TaWCN (space group Pmm2), Si substituting for C (next to 2 Ta and 4 W), 25% Si by DFT-PBEsol → density of states within about 0.4 eV of the Fermi level 0.155 states/eV per atom
TaIrCo2 (space group P4/mmm), neutral Ta vacancy, 32-atom cell by DFT-PBEsol → density of states within about 0.4 eV of the Fermi level 1.087 states/eV per atom
TaWSi4 (space group Cmmm), neutral Si-on-W antisite, 36-atom cell by DFT-r2SCAN → density of states within about 0.4 eV of the Fermi level 0.214 states/eV per atom
hexagonal SrLiSn (space group P6₃/mmc, no. 194) by RPBE → density of states within about 0.4 eV of the Fermi level 0.215 states/eV per atom
monoclinic Ag₅CuSn₂ (space group Pm, no. 6), Pb atom occupying a Sn lattice site (site 1 of 2), x_Pb = 25% by DFT-PBEsol → density of states within about 0.4 eV of the Fermi level 0.259 states/eV per atom
TaIrO4 (space group Pmn21), La substituting for Ta, 1 in 4 by DFT-r2SCAN → density of states within about 0.4 eV of the Fermi level 0.255 states/eV per atom
Ti3NbCN3 (space group R3m), neutral Ti vacancy (site 3 of 3), 32-atom cell by DFT-r2SCAN → density of states within about 0.4 eV of the Fermi level 0.328 states/eV per atom
cubic Mn₃AlC (space group Pm3̄m, no. 221) by DFT-PBE (remark: doubtful: the k-mesh, or the interpolation on it, may be too coarse) → density of states within about 0.4 eV of the Fermi level 0.842 states/eV per atom, spin polarisation near the Fermi level -30.47 %
L21 TiAlRu₂, Fe atom occupying a Ru lattice site, 1 out of 16 by DFT-PBEsol (remark: doubtful: the average over energy may be far from the value at the Fermi level itself, and can even change the other way) → density of states within about 0.4 eV of the Fermi level 0.721 states/eV per atom
TiTaCo2Si2 (space group Pmn21) by DFT-PBE → density of states within about 0.4 eV of the Fermi level 0.639 states/eV per atom
trigonal MoTaSTe₃ (space group P3m1, no. 156), Bi atom occupying a Te lattice site (site 3 of 3), x_Bi = 16.7% by r2SCAN+rVV10 (remark: doubtful) → density of states within about 0.4 eV of the Fermi level 0.588 states/eV per atom
hexagonal ordered MnSb₀.₇₅As₀.₂₅ (space group P6̄m2, no. 187) by PW91 → density of states within about 0.4 eV of the Fermi level 0.679 states/eV per atom, spin polarisation near the Fermi level -15.74 %, largest spin moment on one atom 3.154 μB
Ta4N5 (space group I4/m), O substituting for N (5-fold site), 1 in 20 by DFT-PBEsol → density of states within about 0.4 eV of the Fermi level 0.209 states/eV per atom
monoclinic WMoS₂Te₂ (space group Pm, no. 6), Sb atom occupying a S lattice site (site 4 of 4), x_Sb = 12.5% by DFT (LDA) → density of states within about 0.4 eV of the Fermi level 0.324 states/eV per atom
tetragonal Li₂MgBi (space group P4/mmm, no. 123), Sb atom occupying a Bi lattice site, 1 out of 8 by RPBE (remark: doubtful) → density of states within about 0.4 eV of the Fermi level 0.249 states/eV per atom
rhombohedral ordered Ga₀.₅Al₀.₅ (space group R3̄m, no. 166), Sn atom occupying a Ga lattice site, x_Sn = 12.5% by RPBE (remark: doubtful: the k-mesh, or the interpolation on it, may be too coarse) → density of states within about 0.4 eV of the Fermi level 0.410 states/eV per atom
tetragonal ordered Sn₀.₂₅Si₀.₂₅Ge₀.₅ (space group P4̄m2, no. 115), Ga atom occupying a Si lattice site, x_Ga = 12.5% by DFT-PBE (remark: doubtful) → density of states within about 0.4 eV of the Fermi level 0.127 states/eV per atom
BaAl4 (space group I4/mmm), neutral Al vacancy (4-fold site), 45-atom cell by DFT-r2SCAN → density of states within about 0.4 eV of the Fermi level 0.261 states/eV per atom
tetragonal ordered Ta₀.₆Nb₀.₄C (space group I4/mmm, no. 139), B atom occupying a C lattice site (next to 4 Nb and 2 Ta), x_B = 20% by DFT-PBEsol → density of states within about 0.4 eV of the Fermi level 0.339 states/eV per atom
orthorhombic ordered Ta₀.₅Nb₀.₅N (space group Pmm2, no. 25), C atom occupying a N lattice site (next to 2 Nb and 4 Ta), x_C = 25% by PW91 → density of states within about 0.4 eV of the Fermi level 0.340 states/eV per atom
orthorhombic TiRuO₄ (space group Cmmm, no. 65), In atom occupying a Ti lattice site, 1 out of 4 by DFT-r2SCAN → density of states within about 0.4 eV of the Fermi level 0.249 states/eV per atom, spin polarisation near the Fermi level -79.93 %, net spin moment of the cell 8.996 μB, largest spin moment on one atom 1.251 μB
rhombohedral GeSb₂Te₄ (space group R3̄m, no. 166) by DFT-PBEsol → density of states within about 0.4 eV of the Fermi level 0.434 states/eV per atom
hexagonal AuAg₃ (space group P6̄m2, no. 187), Pt atom occupying an Au lattice site, x_Pt = 25% by DFT (LDA) (remark: doubtful) → density of states within about 0.4 eV of the Fermi level 0.310 states/eV per atom
rhombohedral CdSiH₆ (space group R3̄, no. 148), Ga atom occupying a Si lattice site, 1 out of 4 by DFT-PBEsol → density of states within about 0.4 eV of the Fermi level 0.108 states/eV per atom
cubic FeMn (space group Pm3̄m, no. 221), Ni atom occupying a Mn lattice site, x_Ni = 12.5% by DFT (LDA) → density of states within about 0.4 eV of the Fermi level 1.654 states/eV per atom, spin polarisation near the Fermi level 31.39 %, net spin moment of the cell 21.73 μB, largest spin moment on one atom 1.607 μB
Sc3B5As4P4 (space group Pm) by DFT-r2SCAN → density of states within about 0.4 eV of the Fermi level 0.285 states/eV per atom
Sn2Ge5Si (space group P3m1), P substituting for Ge (site 1 of 5), 5% P by AM05 (remark: doubtful) → density of states within about 0.4 eV of the Fermi level 0.157 states/eV per atom
tetragonal ThSiS (space group I4/mmm, no. 139), Ge atom occupying a Si lattice site, 1 out of 10 by DFT-r2SCAN (remark: doubtful) → density of states within about 0.4 eV of the Fermi level 0.176 states/eV per atom
rhombohedral LuLaPt₂Bi₂ (space group R3m, no. 160), Pb atom occupying a Bi lattice site (4-fold site), x_Pb = 25% by LAK (remark: doubtful) → density of states within about 0.4 eV of the Fermi level 0.282 states/eV per atom
triclinic WSnTe₂Se₂ (space group P1̄, no. 2) by DFT-r2SCAN → density of states within about 0.4 eV of the Fermi level 0.451 states/eV per atom
InSc5N5Sb (space group P3m1), Zn substituting for Sc (site 5 of 5), 1 in 15 by DFT-PBEsol → density of states within about 0.4 eV of the Fermi level 0.167 states/eV per atom
Ga7AsSb6 (space group R3m), Se substituting for Sb (site 2 of 6), 5.56% Se by DFT-r2SCAN → density of states within about 0.4 eV of the Fermi level 0.084 states/eV per atom